Calculated properties

gaseous MoF5(NiPr2), name: (diisopropylamido)pentafluoromolybdenum
functional: PBE0-D3(BJ)//ωB97X-D3(BJ)
remark: not checked against measurements
IE_v: 9.77 eV
vertical EA: 2.89 eV
AEA: 3.33 eV
anion VDE: 3.63 eV

gaseous GeMe3(OSiH3), name: trimethyl(siloxy)germane
functional: CCSD(T)//ωB97X-D3(BJ)
remark: not checked against measurements
IE_v: 10.14 eV
IE_ad: 9.30 eV

gaseous CrO2(OEt)2, name: diethoxodioxochromium
functional: PBE0-D3(BJ)//ωB97X-D3(BJ)
remark: not checked against measurements; the double hybrid and the other functionals disagree
IE_v: 10.09 eV
vertical EA: 1.79 eV
AEA: 2.62 eV
anion VDE: 3.39 eV

gaseous V(NHMe)4, name: tetrakis(methylamido)vanadium
functional: r²SCAN-D4//ωB97X-D3(BJ)
remark: not checked against measurements
IE_v: 6.52 eV
IE_ad: 5.83 eV
AEA: 0.09 eV
anion VDE: 0.58 eV